harmonic transition-state theory on r2SCAN+rVV10//rev-vdW-DF2 run on the reaction SiH3Cl* → SiH3* + Cl* on Ni-terminated δ-Ni2Si(100) (axes b < a < c) precovered with 5.7 Cl per nm², 1.05 nm² cell (remark: the same calculation in rev-vdW-DF2 missed its lab check on clean surfaces' barriers; the layer rearranges into a higher form than its reference, and a lower one may exist; the barrier may be too high, as the path starts above the reactants' lowest state) finished: log10(kf/s⁻¹) at 200 °C = 7.8, log10(kf/s⁻¹) at 300 °C = 8.6, log10(kf/s⁻¹) at 400 °C = 9.2
rev-vdW-DF2//r2SCAN+rVV10 run on Si3N4(0001) (β phase) covered by NH2 at 6.0 per nm² and NH at 6.0 per nm², etch step (*N)2SiF2 + H(g) → (*N)SiF2• + *NH (H• breaking the Si-N back bond, from the N side; once the site has reacted with 1 HF; the site also has a dative bond to *NH2), cell area 1.50 nm² (remark: r2SCAN+rVV10 missed its lab check on barriers; semilocal DFT tends to lower or remove radicals' barriers) finished: activation energy from the adsorbed state = 0.49 eV, overall activation energy, taken as the largest climb from any state to a later one = 0.49 eV